[r2SCAN] LiTlO₂ (No. 141): bulk modulus B = 86 GPa
[r2SCAN] ScMgAu₄Al₂ (No. 166): Vzz(Sc) = -0.44 ×10²¹ V/m², η of the EFG at Sc = 0.00, magnitude of the Sc quadrupole coupling constant = 2.36 MHz, highest nuclear quadrupole resonance frequency of scandium = 0.506 MHz, Vzz(Mg) = 0.05 ×10²¹ V/m², η of the EFG at Mg = 0.00
[r2SCAN] Sc₂PdSi₃ (No. 69): formation energy from the elements = -0.8 eV/atom
[r2SCAN] TiMnRhAl (No. 119): average spin moment per Mn atom including induced moments = 3.83 Bohr magnetons